Calculated properties

Sb_3/F-TiN(111) (full F layer on the next N sites), minimum-energy piled-up or vertical arrangement | r2SCAN+rVV10 (remark: an idealized termination) | shortest Sb-Sb bond length in the cluster: 2.70 Å | d_min to surface F: 3.51 Å | net Bader charge of the cluster: 0.07 e | Hirshfeld-partitioned net spin moment on the supported cluster: 0.9 Bohr magnetons | cluster–support adhesion energy, E_adh (gas-phase cluster fixed in the adsorbed geometry as reference, positive for binding): 0.38 eV
a 4-atom Sb cluster on Ir(111), lowest flat-lying form | r2SCAN+rVV10 | shortest Sb-Sb bond length in the cluster: 3.22 Å | d_min to surface Ir: 2.56 Å | net Bader charge of the cluster: 2.06 e | Hirshfeld-partitioned net spin moment on the supported cluster: 0.0 Bohr magnetons | cluster–support adhesion energy, E_adh (gas-phase cluster fixed in the adsorbed geometry as reference, positive for binding): 15.32 eV
a 4-atom Sb cluster on bare InP(110), lowest heaped or upright form | r2SCAN+rVV10 | shortest Sb-Sb bond length in the cluster: 2.86 Å | d_min to surface P: 2.49 Å | net Bader charge of the cluster: 0.17 e | Hirshfeld-partitioned net spin moment on the supported cluster: 0.0 Bohr magnetons | cluster–support adhesion energy, E_adh (gas-phase cluster fixed in the adsorbed geometry as reference, positive for binding): 4.47 eV
Sb_n cluster (n = 3) adsorbed on a 1T-phase HfS2 monolayer, most favorable lying-down configuration | r2SCAN+rVV10 | shortest Sb-Sb bond length in the cluster: 2.72 Å | d_min to surface S: 2.81 Å | net Bader charge of the cluster: 0.63 e | Hirshfeld-partitioned net spin moment on the supported cluster: 0.0 Bohr magnetons | cluster–support adhesion energy, E_adh (gas-phase cluster fixed in the adsorbed geometry as reference, positive for binding): 1.01 eV